We ran ωB97M-V/SMD//B3LYP-D4 on the intermediate in the aqueous cleavage of the Si-O bond of Si(OH)3-OH by OH⁻ (no further explicit waters, etchant at 1 mol/L, associative path; at this point: adduct) and found that its Si-O WBO (bond to leaving group) is 0.66, its intrinsic atomic orbital (IAO) charge on the Si center is 1.87 e and its partial charge on the leaving oxygen from intrinsic atomic orbital analysis is -0.94 e. When the second intermediate in the aqueous cleavage of the Si-O bond of Si(CF3)(OH)2-OSiH3 (a cluster model of a low-k film or a silane's monolayer) by water (3 further explicit waters, in pure water, associative path; at this point: adduct) is calculated with ωB97M-V/SMD//B3LYP-D4, the Si-O WBO (bond to leaving group) is 0.65, the intrinsic atomic orbital (IAO) charge on the Si center is 1.75 e and the partial charge on the leaving oxygen from intrinsic atomic orbital analysis is -1.02 e.